Calculated properties

- amorphous GeSe network, reaction Ge-Ge + H2O → Ge-OH + H-Ge of one molecule with one Ge-Ge bond, at one 2.59 Å bond picked for a low transition state and for a low product, with the attacked Ge bonded to 2 Se and 1 Ge, and the leaving Ge to 3 Se and 1 Ge at angles of 107°, 116° and 122° to the bond: r²SCAN+rVV10 (remark: this method missed its lab check on reaction energies; a learned potential made the glass) net reaction energy E_rxn (reference: molecule in vacuum and empty glass matrix, negative values favorable) 0.12 eV